An O atom (bonded to 2 In and 1 Ga at 1.80 to 2.08 Å) in amorphous indium gallium zinc oxide with an atomic ratio of In:Ga:Zn = 1:3:2 (quenched structure 5, no defects) was studied in r²SCAN with semicore states (remark: such values missed their lab check; a learned potential made the glass), where its quadrupole coupling C_Q of ¹⁷O equals 5.39 MHz.
Within r²SCAN, an O atom (bonded to 2 Ga and 1 Zn; 3.46 Å from the defect) at an O vacancy (charge 0; the missing O was bonded to 2 In, 1 Ga and 1 Zn; nearest metals Ga at 1.6 Å, Zn at 1.7 Å, In at 2.5 Å, In at 3.2 Å and Ga at 3.8 Å) in reduced-density amorphous InGaZnO4 (ρ = 5.24 g cm⁻³) (remark: such values missed their lab check; a learned potential made the glass) is found to have a quadrupole coupling C_Q of ¹⁷O of 4.82 MHz and a field-gradient asymmetry η of 0.50.
Within LAK on r²SCAN geometries, an O atom (bonded to 1 In, 1 Ga and 1 Zn; 3.22 Å from the defect) at an O vacancy (charge +2; the missing O was bonded to 1 In, 2 Ga and 1 Zn; nearest metals Ga at 2.4 Å, Zn at 2.5 Å, In at 2.5 Å, Ga at 2.8 Å and Ga at 3.6 Å) in amorphous indium gallium zinc oxide with an atomic ratio of In:Ga:Zn = 1:2:1 (remark: such values missed their lab check; a learned potential made the glass) is found to have a quadrupole coupling C_Q of ¹⁷O of 4.55 MHz.
An O atom (bonded to 1 In and 2 Ga at 1.85 to 2.13 Å) in amorphous In-Ga-Zn oxide (In:Ga:Zn = 1:1:2) (defect-free, quenched sample 1) was studied in HSE06 on r²SCAN geometries (remark: such values missed their lab check; a learned potential made the glass), where its quadrupole coupling C_Q of ¹⁷O equals 5.57 MHz.
Within LAK on r²SCAN geometries, an O atom (bonded to 1 In and 2 Zn; to 1 In and 3 Zn without the defect; 2.95 Å from the defect) at an O vacancy holding two H (charge +2; as one H on metal and a hydroxyl; the missing O was bonded to 3 In and 1 Zn; nearest metals In at 2.0 Å, Zn at 2.1 Å, In at 2.3 Å, In at 2.7 Å and Ga at 3.1 Å) in amorphous In-Ga-Zn oxide (In:Ga:Zn = 4:2:3) (remark: such values missed their lab check; a learned potential made the glass) is found to have a quadrupole coupling C_Q of ¹⁷O of 3.73 MHz.
An O atom (bonded to 3 In and 1 Ga; to 3 In without the defect; 3.23 Å from the defect) at interstitial H (charge +1; as a hydroxyl; nearest metals Ga at 2.4 Å, In at 2.6 Å, In at 2.7 Å, In at 3.0 Å and Ga at 3.3 Å) in amorphous indium gallium zinc oxide with an atomic ratio of In:Ga:Zn = 2:2:1 was studied in r²SCAN (remark: such values missed their lab check; a learned potential made the glass; includes a lasting rearrangement of the glass), where its quadrupole coupling C_Q of ¹⁷O equals -2.85 MHz and its field-gradient asymmetry η equals 0.85.
An O atom (bonded to 2 In and 2 Zn; 3.19 Å from the defect) at an O vacancy holding one H (charge +1; as H on metal; the missing O was bonded to 3 In; nearest metals In at 2.0 Å, In at 2.3 Å, In at 2.5 Å, Zn at 3.6 Å and In at 3.7 Å) in amorphous In-Ga-Zn oxide (In:Ga:Zn = 3:1:2) was studied in LAK on r²SCAN geometries (remark: such values missed their lab check; a learned potential made the glass), where its quadrupole coupling C_Q of ¹⁷O equals 2.46 MHz.
An O atom (bonded to 1 In and 2 Ga at 1.87 to 2.10 Å) in amorphous In-Ga oxide (In:Ga = 3:1) (defect-free, quenched sample 2) was studied in LAK on r²SCAN geometries (remark: such values missed their lab check; a learned potential made the glass), where its quadrupole coupling C_Q of ¹⁷O equals 5.55 MHz.